Calculated properties

Crystal & Symmetry & Functional & Remark & Formation energy from the elements [eV atom⁻¹] & expt. \\
\hline
La2Pd2Pt2Ga3Al3 & P-3m1 & PW91 & doubtful: it includes the strain energy of another functional's geometry & -0.86 & - \\
monoclinic IrSe$_2$ (iridium diselenide) & C2/m, monoclinic & LDA & doubtful: it includes the strain energy of another functional's geometry & -0.35 & - \\
corundum-type gallium oxide & - & PBE & doubtful: it includes the strain energy of another functional's geometry & -1.80 & Ga2O3 (monoclinic, C2/m): formation enthalpy -1089.1 kJ/mol (298 K) \\
In2NSb & R3m & PBEsol & - & 0.28 & - \\